First-principles data

formula, space group, functional, result
V6SnSi, Pm-3, r2SCAN, interband ε2 (0.5 eV) 74; interband ε2 (0.75 eV) 55; interband ε2 (1 eV) 51; interband ε2 (1.25 eV) 39; interband ε2 (1.5 eV) 29; interband ε2 (2 eV) 27
Y4Rh2Cu, R-3m, r2SCAN, interband ε2 (0.5 eV) 47; interband ε2 (0.75 eV) 31; interband ε2 (1 eV) 24; interband ε2 (1.25 eV) 21; interband ε2 (1.5 eV) 19; interband ε2 (2 eV) 12
ScZr3, Pmmn, r2SCAN, interband ε2 (3 eV) 15; interband ε2 (5 eV) 7.3
lead palladium oxide, Imma, r2SCAN, interband ε2 (0.5 eV) 0.00; interband ε2 (0.75 eV) 0.26; interband ε2 (1 eV) 0.81; interband ε2 (1.25 eV) 1.1; interband ε2 (1.5 eV) 1.3; interband ε2 (2 eV) 3.9